According to r2SCAN+rVV10, La/Al co-doped SrTiO3 perovskite (1 La replacing Sr and 1 Al replacing Ti per 4 f.u.) (lowest arrangement found, (001) film at -2% biaxial strain, space group P2, pseudocubic axes a ≤ b) (remark: this method missed its lab check; for one orientation of the dopants; r2SCAN+rVV10 missed a lab check of how strain shifts anatase's soft mode; omits the quantum motion that keeps real SrTiO3 non-polar) has an ω_soft (E ∥ a) of 107 cm⁻¹, a soft-mode frequency along the b axis of 118 cm⁻¹, a soft-mode wavenumber along c of 141 cm⁻¹, a soft-mode fraction of the ionic dielectric constant along a of 0.12, a relative contribution of the soft mode to the lattice dielectric constant along b of 0.12 and a relative weight of the soft mode in the phonon part of the permittivity (E ∥ c) of 0.71. At the PBEsol on rescaled r2SCAN geometries level, a free-standing 0.7 nm thick (110) film of Ta [Im-3m] (3 atomic layers, with 6.5 N atoms/nm² adsorbed in an ordered layer on the top face, 300 K, current along [1-1-1]) (remark: not checked against measurements) shows a width-normalized ballistic conductance at ΔE_F = -0.2 eV of 8.70 G₀/nm, a width-normalized ballistic conductance at ΔE_F = -0.1 eV of 8.37 G₀/nm, a width-normalized ballistic conductance at ΔE_F = +0.1 eV of 7.66 G₀/nm and a width-normalized ballistic conductance at ΔE_F = +0.2 eV of 8.81 G₀/nm. According to transition-state theory on rev-vdW-DF2//r2SCAN+rVV10, the reaction 2 C6H5S* → (C6H5S)2 at a full inhibitor layer of benzenethiol (bound by PhSH → C6H5S* + ½ H2; 5.4 per nm²) on bare Cu(111) (1.48 nm² cell) (remark: r2SCAN+rVV10 missed its lab check on layers' densities and losses; from a constrained structure, not a true saddle; the loss may only thin the layer; with estimated vibrations) has a log10 of the site-normalised net rate (s⁻¹) at 150 °C, parallel reactions not considered of -6.1, a log10 of the site-normalised net rate (s⁻¹) at 250 °C, parallel reactions not considered of -2.4, a log10 of the site-normalised net rate (s⁻¹) at 350 °C, parallel reactions not considered of 0.2 and a log10 of the site-normalised net rate (s⁻¹) at 450 °C, parallel reactions not considered of 2.0. At the CCSD(T)//ωB97X-D3(BJ) level, the gas-phase dissociative electron attachment e⁻ + SiH2MeCl → SiHMeCl + H⁻ (remark: not checked against measurements) shows a thermodynamic energy threshold E_thr at 0 K of 3.23 eV. According to harmonic transition-state theory on RPBE//rev-vdW-DF2, the reaction Mo(N(CH3)2)2N* → Mo(N(CH3)2)N* + N(CH3)2* on Mo/N-terminated β-Mo2N(001) has a log10 of the forward rate constant in s⁻¹ at 200 °C of -4.3, a log10 of the forward rate constant in s⁻¹ at 300 °C of -1.2, a log10 of the forward rate constant in s⁻¹ at 400 °C of 1.0 and a log10(k_rev/s⁻¹) at 300 °C, per site at unit coverages of 3.2. According to HSE06-D3(BJ)//r2SCAN+rVV10 with a CCSD(T) cluster correction, the etch step (*Ge)2(*GeCl)GeCl + MeOH(g) → (*Ge)2(*GeCl)Ge(OCH3) + HCl(g) (MeOH replacing Cl) on Cl-terminated Ge(100)-(2×1) (one Cl per dimer atom) (1.28 nm² cell) (remark: r2SCAN+rVV10 missed its lab check on barriers; the saddle may be that of another motion) has an activation energy E_a with respect to the adsorbed reactant state of 0.66 eV, a saddle-point energy relative to the separated-reactant asymptote of 0.36 eV, a reverse barrier from the adsorbed products of 0.18 eV and an overall energy barrier (largest increase from any state to a subsequent one, including desorption) of 0.72 eV. According to ωB97M-V//r2SCAN+rVV10, AlCl3 at the mono-H-terminated Si(111) surface, one H per topmost Si (coverage 0.87 per nm², intact) (remark: not checked against measurements) has a binding energy relative to ½ Al2Cl6 (negative = more stable than ½ Al2Cl6) of 0.04 eV. At the scalar-relativistic r2SCAN level, an isolated pair of neutral H and Ta atoms (lowest electronic state found, classical scattering by the repulsive part of the potential, H striking Ta at rest, by laboratory energy) (remark: not checked against measurements) shows an elastic stopping cross section at 101 eV of 1.31 eV Å², an elastic stopping cross section at 302 eV of 1.91 eV Å², an elastic stopping cross section at 1006 eV of 2.47 eV Å² and an elastic stopping cross section at 3017 eV of 2.75 eV Å². According to DFT (LDA), 6.25% Ce-substituted polar orthorhombic HfO2 (Pca21) with layer-by-layer dopant filling of adjacent cation planes normal to b (stress-free, Hf30Ce2O64 cell) has a mean static k value at fixed strain of 22.4, a static relative permittivity ε_r along the long axis a at constant strain of 20.0, a static relative permittivity ε_r along the b axis at constant strain of 24.5 and a static relative permittivity ε_r along the polar c-axis at constant strain of 22.8. At the PBE0-D3(BJ) on r2SCAN+rVV10 geometries level, the reaction Si-O + H2 → Si-H + H-O of one molecule with one Si-O bond in SiOCN (amorphous, 11 at% H, model formula Si40O40N18C10H14) (mean over 3 typical bonds) (remark: barely checked against measurements; the glass is a bond-switching model; probably about 0.2 eV too low, to judge by coupled cluster on molecules; at some sites the attacked bond doesn't fully break) shows a reaction barrier measured from the free molecule and the empty glass of 2.71 eV and an E_a (from the molecule's lowest state next to the bond) of 2.75 eV. At the DFT-r2SCAN level, the In_Ag–Pt_Ag defect pair in Ag [Fm-3m] (108-site supercell, 2.78 Å apart, on lattice sites 2.90 Å apart, sharing 4 host neighbours) shows a nearest Pt–Ag separation of 2.89 Å and a distance of the platinum atom from its nominal lattice position of 0.04 Å. At the PBE0-D3(BJ)//ωB97X-D3(BJ) level, gaseous TiCp2Me⁻ (triplet, anion of: bis(cyclopentadienyl)(methyl)titanium) (remark: the singlet is spin-contaminated, so the true gap may differ much) shows a singlet energy relative to the triplet (without ZPE) of 0.19 eV. At the binary-encounter-Bethe (BEB) theory on Hartree-Fock orbitals with an ωB97M-V threshold level, gaseous TiCl3(OMe) (name: trichloro(methoxo)titanium) (remark: not checked against measurements; Hartree-Fock's electronic state may differ from DFT's) shows a Maxwellian electron-impact ionization rate coefficient at T_e = 2 eV of 1.8e-16 m³/s, a Maxwellian electron-impact ionization rate coefficient at T_e = 3 eV of 2e-15 m³/s, a Maxwellian electron-impact ionization rate coefficient at T_e = 5 eV of 1.7e-14 m³/s and a Maxwellian electron-impact ionization rate coefficient at T_e = 10 eV of 9.9e-14 m³/s. According to r2SCAN+rVV10 with spin–orbit coupling, molybdenum atom replacing zirconium in a free-standing 1T-ZrSe2 monolayer (remark: such values missed their lab check) has an ε(2+/1+) − E_v of -0.58 eV, an E_c − ε(2+/1+) of 1.27 eV, an ε(+2/+1) − E_vac of -6.41 eV, an ε(0/1-) − E_v of 0.05 eV, an E_c − ε(0/1-) of 0.64 eV and an ε(0/-1) − E_vac of -5.78 eV. According to r2SCAN+rVV10//rev-vdW-DF2, the elementary step SiCl3CH2CHCH2* + * → CH2CHCH2* + SiCl3* on Si-terminated CoSi2(111) (remark: not checked against measurements) has a reaction energy for separately adsorbed reactants and products of -0.98 eV. At the ωB97M-V with measured sublimation enthalpies level, the reaction MoCl5(g) + 5/2 H2(g) → Mo(s) + 5 HCl(g) (remark: this method missed its lab check) shows a 298 K reaction enthalpy of -1.13 eV.